Relaxed structures from a DFT study of these cases:
- an O vacancy with added H near the interface of SiO2 on Si(001)
- an O vacancy near the interface of SiO2 on Si(001)

They can include metastable forms and reference structures, such as a clean host or a free molecule. Learned potentials proposed many of the starting structures, and made any amorphous part.

A periodic cell (H7O85Si166, net moment 1 μB), relaxed in r2SCAN:
258
Lattice="12.1738 0 0 0 12.1738 0 -0.3008 0.1299 29.8115" pbc="T T T"
O 0.971 8.333 0.001
O 5.982 6.07 0.112
Si 9.362 11.261 0.111
O 3.818 1.397 0.215
Si 2.467 8.954 0.4
Si 2.267 0.933 0.54
O 10.421 10.098 0.47
Si 11.73 7.688 0.631
Si 7.118 10.571 0.629
Si 5.295 1.932 0.704
Si 11.914 3.914 0.73
Si 4.494 5.558 0.65
Si 7.469 6.613 0.686
Si 9.567 3.288 0.896
O 9.885 0.308 1.021
Si 2.329 10.988 1.675
Si 3.524 7.348 1.825
Si 6.12 0.085 1.924
Si 7.209 8.593 1.933
Si 10.911 9.443 1.917
Si 1.12 2.44 1.95
Si 8.419 4.963 2.045
Si 12.105 5.875 1.978
Si 4.825 3.741 2.08
Si 9.667 1.401 2.223
Si 4.178 11.565 3.144
Si 5.331 8.015 3.241
Si 0.519 10.423 3.158
Si 2.921 3.144 3.319
Si 1.768 6.646 3.256
Si 9.045 9.099 3.328
Si 7.808 0.694 3.435
Si 6.647 4.285 3.418
Si 10.255 5.558 3.388
Si 11.587 1.788 3.451
Si 1.126 8.554 4.539
Si 3.547 1.222 4.561
Si 5.996 6.184 4.642
Si 4.754 9.808 4.628
Si 10.881 3.682 4.695
Si 2.365 4.923 4.722
Si 8.445 10.965 4.668
Si -0.045 12.112 4.721
Si 7.207 2.482 4.793
Si 9.656 7.348 4.757
Si 1.781 0.611 6.017
Si 5.332 1.835 6.021
Si 0.524 4.309 6.048
Si 4.203 5.532 6.037
Si 11.525 7.974 6.017
Si 2.931 9.159 5.97
Si 6.596 10.371 6.009
Si 10.264 11.559 6.045
Si 9.069 3.074 6.078
Si 7.805 6.739 6.057
Si 9.67 1.23 7.397
Si 1.145 2.456 7.367
Si 4.777 3.679 7.378
Si 8.431 4.904 7.41
Si -0.074 6.138 7.391
Si 3.565 7.355 7.376
Si 7.205 8.562 7.406
Si 10.88 9.758 7.417
Si 2.357 10.967 7.379
Si 5.984 12.194 7.377
Si 7.821 0.636 8.73
Si 11.495 1.857 8.741
Si 2.959 3.079 8.737
Si 10.27 5.521 8.748
Si 1.752 6.725 8.746
Si 4.17 11.573 8.745
Si 6.602 4.27 8.752
Si 5.388 7.938 8.762
Si 9.042 9.145 8.769
Si 0.53 10.394 8.756
Si -0.075 0.054 10.116
Si 3.563 1.248 10.09
Si 7.228 2.454 10.109
Si 10.895 3.69 10.105
Si 2.369 4.896 10.11
Si 5.987 6.09 10.124
Si 9.633 7.304 10.132
Si 1.121 8.548 10.09
Si 4.781 9.764 10.11
Si 8.433 10.997 10.097
Si 2.947 9.135 11.439
Si 1.747 0.667 11.477
Si 5.39 1.844 11.451
Si 9.058 3.092 11.459
Si 0.565 4.269 11.474
Si 4.172 5.491 11.51
Si 7.81 6.676 11.505
Si 11.476 7.922 11.453
Si 6.605 10.393 11.453
Si 10.257 11.625 11.452
Si 9.679 1.293 12.823
Si -0.037 6.097 12.804
Si 3.538 7.34 12.844
Si 7.176 8.548 12.782
Si 10.828 9.763 12.761
Si 2.339 10.968 12.755
Si 5.999 12.216 12.826
Si 1.179 2.476 12.904
Si 4.794 3.639 12.851
Si 8.435 4.851 12.905
Si 8.98 9.192 14.107
Si 0.505 10.333 14.066
Si 4.142 11.554 14.128
Si 7.834 0.731 14.163
Si 11.487 1.889 14.229
Si 10.348 5.485 14.167
Si 1.746 6.685 14.234
Si 5.365 7.982 14.172
Si 3.04 3.019 14.299
Si 6.569 4.225 14.274
Si 9.7 7.373 15.393
Si 8.378 11.051 15.449
Si -0.106 12.13 15.429
Si 5.967 6.164 15.493
Si 1.087 8.556 15.51
Si 3.593 1.101 15.624
Si 10.92 3.708 15.648
Si 2.469 4.89 15.624
Si 4.767 9.791 15.56
Si 7.139 2.383 15.732
Si 7.941 6.578 16.651
Si 10.3 11.356 16.747
Si 1.773 0.124 16.803
Si 11.288 8.387 16.783
Si 2.824 9.376 16.839
Si 6.444 10.924 16.786
Si 8.87 3.536 16.873
Si 5.536 1.051 17.005
Si 0.631 4.386 16.966
Si 4.29 5.569 17.012
O 8.266 5.045 17.125
O 10.749 9.856 17.252
O 2.3 10.84 17.354
H 0.32 5.735 17.452
H 4.782 4.348 17.72
O 7.881 7.611 17.92
H 10.068 12.209 17.943
O 1.254 0.867 18.156
O 11.546 7.634 18.19
O 3.076 8.433 18.173
O 6.897 10.146 18.176
O 1.036 3.475 18.277
O 9.176 3.049 18.412
Si 4.147 7.296 18.649
Si 7.042 8.663 18.815
O 10.397 5.352 18.865
O 5.552 8.054 18.946
Si 1.58 2.167 19.049
Si 4.603 1.378 19.206
O 3.197 2.232 19.241
Si 11.054 6.733 19.433
Si 9.648 4.095 19.564
O 4.316 12.051 19.798
O 3.733 6.705 20.132
O 5.627 2.152 20.201
O 7.835 8.802 20.212
O 0.241 6.362 20.259
O 8.413 4.655 20.422
O 0.788 1.984 20.453
O 10.718 3.372 20.495
H 2.154 10.99 20.606
O 6.08 5.723 20.812
H 2.459 7.832 21.033
O 8.01 1.465 21.076
O 8.719 11.136 21.11
Si 3.479 11.407 21.056
O 10.605 0.845 21.151
Si 11.535 2.184 21.187
Si 4.715 6.36 21.403
Si 6.565 2.034 21.515
Si 7.291 4.932 21.53
Si 8.15 9.683 21.534
Si 9.115 0.426 21.647
Si 0.591 6.909 21.741
O 4.27 10.141 21.679
O 1.831 7.94 21.756
O 6.761 3.521 22.128
O 3.349 0.373 22.203
O 5.071 7.716 22.193
O 11.462 7.69 22.259
O 4.014 5.256 22.35
O 6.77 9.794 22.355
O 9.263 9.027 22.481
O 5.869 1.082 22.639
Si 5.263 9.27 22.595
O 11.771 2.651 22.718
O 0.839 5.607 22.667
O 7.809 5.851 22.762
Si 4.342 1.147 23.211
O 3.915 2.7 23.182
O 10.02 4.628 23.223
O 9.023 0.504 23.264
Si 10.415 8.277 23.305
Si 3.899 4.243 23.61
Si 11.006 3.512 23.855
Si 8.972 5.678 23.877
Si 1.095 5.273 24.218
O 9.716 7.082 24.159
O 4.992 9.441 24.192
O 11.242 9.239 24.311
O 2.495 4.506 24.357
O 11.285 0.245 24.491
Si 9.828 0.934 24.589
O 4.24 0.457 24.68
O 10.062 2.528 24.72
O 5.075 4.519 24.697
O -0.065 4.274 24.763
O 1.101 6.655 25.047
O 1.684 12.005 24.982
O 4.824 7.061 25.125
O 8.392 5.11 25.265
Si 5.446 8.518 25.45
O 7.073 8.513 25.612
Si 0.213 12.187 25.637
Si 3.083 0.112 25.763
O 9.03 0.455 25.888
Si 4.965 5.636 25.868
Si 11.173 9.426 25.923
O 9.586 9.452 26.211
O -0.248 10.801 26.378
Si 1.12 7.389 26.486
O 2.273 8.527 26.476
O 0.315 1.364 26.567
O 2.915 1.406 26.733
Si 7.76 5.088 26.746
O 11.88 8.167 26.677
Si 8.052 9.278 26.663
O 3.315 11.013 26.727
O 3.699 5.281 26.785
O 6.298 5.773 26.759
O 7.428 10.764 26.842
O 4.824 8.981 26.877
O 7.458 3.569 27.192
Si 3.327 9.484 27.245
Si 8.257 12.11 27.187
Si 1.567 1.953 27.458
O 1.766 3.571 27.614
O 1.401 6.229 27.603
O 7.25 1.052 27.759
Si 2.493 5.026 27.82
O 8.749 5.889 27.755
O 8.113 8.468 28.059
Si 7.279 2.53 28.408
O 9.314 11.755 28.36
Si 8.733 7.154 28.802
O 3.015 9.38 28.832
O 1.276 1.231 28.882
H -0.16 4.278 29.131
O 5.89 2.633 29.25
H 6.025 10.487 29.201
O 3.165 5.159 29.289
O 10.265 7.442 29.318
O 8.561 2.796 29.351

A periodic cell (H7O85Si166, net moment 1 μB), relaxed in r2SCAN:
258
Lattice="12.1738 0 0 0 12.1738 0 -0.3008 0.1299 29.8115" pbc="T T T"
O 5.978 6.064 0.102
Si 9.359 11.252 0.108
O 3.814 1.388 0.206
Si 2.464 8.949 0.391
Si 2.263 0.925 0.532
O 10.417 10.087 0.465
Si 4.489 5.552 0.639
Si 11.728 7.679 0.623
Si 7.115 10.564 0.623
Si 5.29 1.924 0.696
Si 11.91 3.906 0.721
Si 7.465 6.607 0.675
Si 9.563 3.281 0.888
O 9.884 0.299 1.016
Si 2.324 10.98 1.668
Si 3.52 7.341 1.815
Si 6.115 0.078 1.917
Si 1.115 2.432 1.941
Si 7.206 8.586 1.924
Si 10.908 9.433 1.912
Si 8.416 4.957 2.035
Si 12.102 5.867 1.97
Si 4.82 3.734 2.069
Si 9.663 1.394 2.216
Si 4.173 11.557 3.136
Si 1.764 6.639 3.248
Si 5.327 8.007 3.232
Si 0.515 10.416 3.152
Si 2.916 3.138 3.309
Si 9.041 9.091 3.321
Si 7.804 0.687 3.427
Si 11.584 1.781 3.443
Si 6.643 4.278 3.407
Si 10.252 5.551 3.38
Si 1.121 8.547 4.532
Si 3.541 1.216 4.552
Si 5.991 6.176 4.632
Si 4.748 9.8 4.619
Si 10.879 3.675 4.687
Si 2.361 4.916 4.713
Si 8.44 10.958 4.66
Si 12.124 12.105 4.713
Si 7.202 2.476 4.783
Si 9.652 7.341 4.751
Si 1.777 0.604 6.009
Si 5.326 1.829 6.01
Si 0.521 4.302 6.042
Si 4.199 5.527 6.027
Si 7.8 6.729 6.047
Si 11.521 7.967 6.012
Si 2.925 9.152 5.964
Si 6.591 10.364 5.999
Si 10.259 11.551 6.037
Si 9.065 3.066 6.068
Si 9.664 1.222 7.388
Si 1.142 2.448 7.361
Si 4.772 3.674 7.365
Si 8.429 4.895 7.4
Si 12.096 6.13 7.385
Si 3.559 7.348 7.369
Si 7.199 8.553 7.393
Si 10.876 9.752 7.411
Si 2.352 10.961 7.372
Si 5.976 12.188 7.365
Si 7.812 0.628 8.717
Si 11.489 1.849 8.732
Si 2.959 3.075 8.729
Si 6.598 4.261 8.739
Si 10.265 5.513 8.742
Si 1.747 6.717 8.743
Si 4.164 11.572 8.739
Si 5.383 7.935 8.751
Si 9.035 9.134 8.756
Si 0.527 10.39 8.752
Si -0.078 0.051 10.112
Si 3.564 1.249 10.087
Si 7.217 2.444 10.098
Si 10.889 3.679 10.099
Si 2.362 4.885 10.107
Si 5.985 6.084 10.105
Si 9.628 7.297 10.124
Si 1.118 8.542 10.085
Si 4.777 9.762 10.101
Si 8.421 10.985 10.081
Si 9.045 3.074 11.444
Si 11.47 7.917 11.446
Si 2.944 9.135 11.431
Si 6.598 10.389 11.45
Si 10.244 11.61 11.431
Si 1.744 0.683 11.473
Si 5.391 1.836 11.456
Si 0.556 4.252 11.473
Si 4.176 5.482 11.49
Si 7.802 6.668 11.492
Si 2.346 10.984 12.735
Si 9.663 1.269 12.802
Si 4.78 3.636 12.845
Si -0.046 6.086 12.792
Si 3.549 7.33 12.819
Si 7.17 8.54 12.773
Si 10.823 9.762 12.75
Si 6.006 12.207 12.839
Si 1.16 2.472 12.93
Si 8.42 4.833 12.883
Si 0.505 10.371 14.033
Si 10.327 5.469 14.141
Si 8.975 9.181 14.097
Si 4.135 11.566 14.129
Si 7.851 0.708 14.184
Si 11.447 1.857 14.234
Si 1.749 6.694 14.198
Si 5.36 7.979 14.168
Si 3.02 3.053 14.321
Si 6.56 4.217 14.264
Si 9.688 7.349 15.363
Si 1.131 8.59 15.419
Si 5.961 6.156 15.49
Si 8.404 11.02 15.48
Si -0.124 12.113 15.464
Si 3.573 1.118 15.625
Si 10.847 3.685 15.627
Si 4.768 9.796 15.554
Si 7.126 2.378 15.729
Si 2.449 4.953 15.654
Si 0.752 3.796 16.72
Si 7.934 6.578 16.654
Si 11.376 8.286 16.673
Si 1.767 0.132 16.814
Si 2.824 9.382 16.826
Si 6.445 10.925 16.783
Si 10.34 11.219 16.803
Si 8.832 3.536 16.895
Si 5.524 1.048 16.995
Si 4.289 5.575 17.028
O 8.258 5.054 17.165
O 10.815 9.706 17.282
O 2.296 10.839 17.351
H 4.754 4.341 17.729
O 11.815 7.327 17.909
O 7.868 7.632 17.906
H 10.114 12.026 18.03
O 1.269 0.848 18.195
O 3.06 8.427 18.155
O 6.883 10.162 18.187
O 1.015 3.465 18.318
O 9.165 3.035 18.423
Si 4.137 7.305 18.65
O 10.506 5.269 18.827
Si 7.029 8.674 18.812
O 5.539 8.069 18.941
Si 1.591 2.146 19.093
Si 4.612 1.369 19.205
Si 11.205 6.668 19.249
O 3.207 2.229 19.266
Si 9.685 4.082 19.556
O 4.326 12.04 19.793
H 10.216 7.554 19.866
O 3.736 6.716 20.137
O 5.647 2.141 20.19
O 0.286 6.379 20.229
O 7.816 8.803 20.215
O 8.47 4.72 20.396
O 0.803 1.973 20.496
O 10.707 3.331 20.517
H 2.157 10.999 20.606
O 6.1 5.729 20.788
O 8.03 1.447 21.061
H 2.466 7.85 21.073
O 8.734 11.12 21.125
Si 3.488 11.401 21.051
O 10.627 0.813 21.174
Si 11.541 2.161 21.215
Si 4.735 6.359 21.391
Si 6.591 2.033 21.5
Si 7.326 4.949 21.498
Si 8.142 9.675 21.539
Si 9.127 0.413 21.655
Si 0.586 6.909 21.724
O 4.263 10.122 21.67
O 1.814 7.954 21.776
O 6.81 3.527 22.083
O 3.376 0.368 22.198
O 5.091 7.709 22.192
O 11.437 7.662 22.231
O 4.037 5.25 22.333
O 6.764 9.807 22.36
O 9.243 8.994 22.482
O 5.892 1.099 22.638
O 0.832 5.601 22.644
Si 5.262 9.265 22.594
O 11.774 2.638 22.741
O 7.822 5.859 22.746
Si 4.363 1.15 23.205
O 3.925 2.699 23.169
O 10.014 4.61 23.227
O 9.019 0.517 23.269
Si 10.411 8.256 23.295
Si 3.908 4.242 23.595
Si 11.008 3.509 23.87
Si 8.971 5.669 23.873
Si 1.099 5.277 24.197
O 9.727 7.065 24.166
O 4.984 9.434 24.189
O 2.499 4.509 24.33
O 11.245 9.225 24.288
O 11.285 0.239 24.482
Si 9.832 0.933 24.595
O 4.252 0.46 24.675
O 10.073 2.525 24.745
O 5.079 4.515 24.688
O -0.06 4.285 24.761
O 1.113 6.66 25.022
O 1.691 12.004 24.965
O 4.82 7.055 25.121
O 8.375 5.103 25.256
Si 5.443 8.511 25.446
O 7.071 8.506 25.601
Si 0.219 12.178 25.621
Si 3.09 12.284 25.751
O 9.035 0.446 25.89
Si 4.963 5.629 25.862
Si 11.175 9.417 25.9
O 9.588 9.448 26.188
O -0.24 10.788 26.356
Si 1.122 7.384 26.468
O 2.272 8.524 26.468
O 0.318 1.353 26.555
Si 8.055 9.27 26.648
O 2.917 1.401 26.724
Si 7.753 5.079 26.74
O 11.878 8.157 26.656
O 3.318 11.008 26.713
O 3.693 5.266 26.771
O 6.292 5.766 26.759
O 7.429 10.755 26.833
O 4.824 8.974 26.873
O 7.452 3.559 27.183
Si 3.326 9.481 27.237
Si 8.256 12.1 27.184
Si 1.566 1.943 27.449
O 1.762 3.562 27.606
O 1.396 6.22 27.581
O 8.746 5.877 27.747
O 7.247 1.041 27.753
Si 2.487 5.018 27.807
O 8.121 8.459 28.043
Si 7.275 2.521 28.401
O 9.311 11.745 28.357
Si 8.732 7.145 28.792
O 3.01 9.38 28.824
O 1.274 1.22 28.872
H -0.164 4.272 29.123
O 5.885 2.624 29.241
H 6.025 10.48 29.193
O 8.556 2.789 29.342
O 3.159 5.158 29.276
O 10.264 7.431 29.309
O 0.667 8.456 29.803

A periodic cell (H7O85Si166, charge -1), relaxed in r2SCAN:
258
Lattice="12.1738 0 0 0 12.1738 0 -0.3008 0.1299 29.8115" pbc="T T T"
O 0.97 8.334 0
O 5.975 6.08 0.096
Si 9.365 11.257 0.106
O 3.815 1.395 0.208
Si 2.466 8.956 0.403
Si 2.265 0.93 0.539
O 10.423 10.098 0.479
Si 4.487 5.558 0.634
Si 11.732 7.684 0.634
Si 7.12 10.575 0.626
Si 5.295 1.926 0.695
Si 11.913 3.918 0.731
Si 7.464 6.63 0.665
Si 9.564 3.294 0.89
O 9.88 0.318 1.002
Si 2.326 10.988 1.682
Si 3.522 7.346 1.823
Si 6.117 0.086 1.925
Si 1.12 2.442 1.947
Si 7.207 8.598 1.931
Si 10.911 9.44 1.925
Si 8.418 4.978 2.03
Si 12.106 5.877 1.985
Si 4.827 3.743 2.067
Si 9.665 1.404 2.215
Si 4.176 11.568 3.149
Si 5.328 8.018 3.242
Si 0.516 10.426 3.167
Si 2.923 3.149 3.314
Si 1.768 6.65 3.263
Si 9.043 9.102 3.333
Si 7.809 0.698 3.434
Si 11.584 1.791 3.447
Si 6.647 4.296 3.408
Si 10.25 5.564 3.388
Si 1.125 8.559 4.549
Si 3.546 1.229 4.565
Si 5.995 6.189 4.645
Si 4.751 9.811 4.633
Si 10.879 3.687 4.695
Si 2.367 4.925 4.725
Si 8.442 10.972 4.673
Si 12.124 12.12 4.726
Si 7.207 2.493 4.788
Si 9.653 7.353 4.764
Si 1.779 0.62 6.023
Si 5.333 1.847 6.022
Si 4.203 5.54 6.043
Si 11.522 7.982 6.028
Si 2.927 9.167 5.981
Si 6.593 10.378 6.016
Si 9.067 3.082 6.082
Si 0.522 4.315 6.052
Si 7.802 6.745 6.066
Si 10.259 11.569 6.054
Si 5.981 0.033 7.382
Si 9.664 1.241 7.41
Si 1.143 2.464 7.377
Si 4.776 3.688 7.387
Si 8.431 4.91 7.419
Si -0.075 6.144 7.4
Si 3.561 7.363 7.385
Si 7.204 8.57 7.416
Si 10.878 9.77 7.428
Si 2.354 10.979 7.391
Si 7.811 0.651 8.745
Si 2.957 3.092 8.749
Si 11.491 1.869 8.754
Si 6.602 4.278 8.763
Si 10.269 5.53 8.761
Si 1.748 6.733 8.761
Si 5.383 7.951 8.77
Si 9.041 9.157 8.782
Si 0.527 10.41 8.773
Si 4.168 11.594 8.756
Si -0.076 0.072 10.137
Si 3.559 1.266 10.111
Si 7.214 2.466 10.133
Si 10.893 3.7 10.124
Si 2.361 4.903 10.13
Si 5.981 6.101 10.128
Si 9.636 7.317 10.146
Si 1.118 8.56 10.104
Si 4.785 9.784 10.117
Si 8.433 11.013 10.111
Si 2.95 9.157 11.441
Si 1.741 0.7 11.505
Si 5.374 1.869 11.49
Si 9.05 3.1 11.474
Si 0.556 4.281 11.504
Si 4.171 5.503 11.52
Si 7.803 6.689 11.504
Si 11.478 7.93 11.476
Si 6.606 10.412 11.47
Si 10.253 11.643 11.474
Si -0.04 6.107 12.84
Si 3.537 7.359 12.835
Si 7.188 8.562 12.79
Si 10.83 9.779 12.779
Si 2.339 10.989 12.76
Si 6.003 0.06 12.854
Si 9.681 1.311 12.854
Si 4.753 3.662 12.901
Si 8.425 4.868 12.9
Si 1.162 2.497 12.957
Si 8.99 9.19 14.134
Si 0.511 10.359 14.077
Si 4.134 11.579 14.142
Si 7.844 0.741 14.2
Si 10.328 5.481 14.179
Si 1.765 6.702 14.245
Si 5.368 7.996 14.16
Si 11.467 1.911 14.293
Si 6.565 4.237 14.278
Si 2.991 3.084 14.389
Si 9.733 7.373 15.413
Si 5.981 6.184 15.486
Si 1.095 8.567 15.486
Si 8.398 11.049 15.481
Si -0.112 12.133 15.463
Si 3.571 1.123 15.642
Si 4.773 9.803 15.553
Si 10.925 3.762 15.688
Si 2.407 4.98 15.732
Si 7.14 2.407 15.757
H -0.014 5.986 16.133
Si 7.949 6.606 16.646
Si 1.772 0.118 16.833
Si 11.353 8.323 16.81
Si 2.828 9.372 16.817
Si 6.439 10.945 16.785
Si 10.33 11.292 16.795
Si 8.879 3.572 16.887
Si 5.526 1.065 17.002
Si 4.317 5.59 17.017
Si 0.495 4.675 17.065
O 8.258 5.077 17.148
O 10.791 9.796 17.289
O 2.319 10.831 17.349
H 4.817 4.375 17.73
O 7.833 7.658 17.892
H 10.093 12.136 17.996
O 1.079 3.425 18.133
O 1.276 0.806 18.217
O 11.646 7.595 18.234
O 3.074 8.427 18.152
O 6.862 10.185 18.196
O 9.206 3.111 18.431
Si 4.154 7.309 18.65
Si 11.816 6.054 18.732
Si 7.023 8.695 18.815
Si 1.574 2.19 19.002
O 10.296 5.523 19.034
O 5.536 8.093 19
Si 4.589 1.381 19.199
O 3.195 2.235 19.246
Si 9.632 4.168 19.595
O 4.317 12.052 19.804
O 0.443 6.144 20.147
O 3.703 6.727 20.13
O 5.619 2.153 20.194
O 7.844 8.828 20.199
O 0.779 2.039 20.424
O 8.347 4.609 20.446
O 10.722 3.437 20.507
H 2.143 10.986 20.589
O 6.04 5.722 20.812
H 2.374 7.88 20.986
Si 3.465 11.403 21.043
O 10.592 0.89 21.13
O 7.999 1.496 21.082
O 8.704 11.166 21.12
Si 11.534 2.227 21.162
Si 4.677 6.367 21.394
Si 6.542 2.038 21.512
Si 7.235 4.92 21.54
Si 8.14 9.704 21.522
Si 9.111 0.461 21.637
Si 0.529 6.849 21.586
O 1.682 7.979 21.651
O 4.249 10.132 21.675
O 11.315 7.567 22.009
O 3.33 0.353 22.21
O 6.693 3.518 22.154
O 5.041 7.709 22.208
O 3.973 5.256 22.334
O 6.754 9.791 22.343
O 9.248 9.046 22.477
O 5.857 1.061 22.624
O 0.796 5.64 22.636
Si 5.248 9.267 22.586
O 11.774 2.659 22.709
O 7.753 5.84 22.773
Si 4.334 1.132 23.199
O 3.904 2.684 23.17
O 9.959 4.575 23.193
Si 10.419 8.205 23.173
O 9.025 0.537 23.258
Si 3.869 4.23 23.581
Si 10.996 3.517 23.837
Si 8.946 5.654 23.849
O 9.73 7.043 24.082
Si 1.078 5.292 24.171
O 11.321 9.11 24.184
O 4.982 9.439 24.188
O 2.453 4.477 24.311
O 11.301 0.243 24.443
Si 9.85 0.94 24.575
O 4.253 0.452 24.678
O 10.095 2.527 24.742
O -0.102 4.326 24.737
O 5.042 4.516 24.673
O 1.702 11.998 24.945
O 1.155 6.657 25.02
O 4.797 7.057 25.131
O 8.392 5.119 25.263
Si 5.431 8.511 25.441
O 7.059 8.49 25.592
Si 0.224 12.153 25.585
Si 3.089 12.277 25.747
Si 11.188 9.36 25.788
O 9.076 0.448 25.886
Si 4.943 5.622 25.851
O 9.593 9.422 26.044
O -0.238 10.735 26.26
Si 1.12 7.368 26.465
O 2.261 8.518 26.499
O 0.316 1.304 26.559
O 11.863 8.126 26.615
Si 8.085 9.263 26.589
O 2.911 1.393 26.723
Si 7.748 5.077 26.735
O 6.279 5.747 26.742
O 3.303 11.005 26.72
O 3.678 5.252 26.767
O 7.469 10.751 26.794
O 4.819 8.98 26.872
O 7.455 3.553 27.176
Si 3.322 9.479 27.248
Si 8.287 12.095 27.169
Si 1.557 1.923 27.448
O 1.749 3.545 27.609
O 1.38 6.204 27.584
O 7.277 1.034 27.747
Si 2.474 5.004 27.805
O 8.729 5.872 27.758
O 8.194 8.476 27.996
Si 7.287 2.515 28.395
O 9.329 11.727 28.351
Si 8.741 7.158 28.78
O 3.019 9.387 28.839
O 1.272 1.21 28.879
H -0.161 4.29 29.134
O 5.894 2.607 29.233
H 6.035 10.489 29.192
O 8.562 2.801 29.341
O 3.156 5.156 29.272
O 10.27 7.425 29.32
